| Compound | Method | Rh–F interatomic distance for the bond that reacts in the first reactant [angstrom] | Mayer's bond order for the reacting rhodium-fluorine bond in the first-listed reactant | First reactant's Hirshfeld charge on rhodium [e] | H–O interatomic distance for the bond undergoing reaction in the second reactant [angstrom] | Mayer bond order of the reacting H-O bond in the second reactant |
|---|---|---|---|---|---|---|
| protonolysis reaction RhF$_6$ + CH$_3$CH(CH$_3$)OH → Rh(CH$_3$CH(CH$_3$)O)F$_5$ + HF in the gas phase | ωB97X-D3(BJ) | 1.81 | 0.90 | 1.05 | 0.96 | 0.98 |